DFT results

cubic boron arsenide (space group #216), H interstitial, q = -1, defect density 1×10²⁰ cm⁻³, without phonon-carrier scattering by HSE06 (partly with r2SCAN force constants) + T-matrix and Boltzmann transport (remark: the same calculation in r2SCAN missed its lab check on dopants that give free carriers; from a small supercell, whose images affect the defect strongly) → average phonon-defect scattering rate at 1.5 THz 0.17 ns⁻¹, average phonon-defect scattering rate at 2 THz 0.60 ns⁻¹, average phonon-defect scattering rate at 3 THz 4.9 ns⁻¹, average phonon-defect scattering rate at 4 THz 33 ns⁻¹, average phonon-defect scattering rate at 6 THz 42 ns⁻¹, average phonon-defect scattering rate at 8 THz 32 ns⁻¹